Q: What does HSE06, with a core hole and no reference give for AlAu<sub>3</sub>Na<sub>4</sub> (space group R3m, No. 160) (element: Al)?
A: The average Al 2p3/2 binding energy (HSE06, core hole) is 72.68 eV.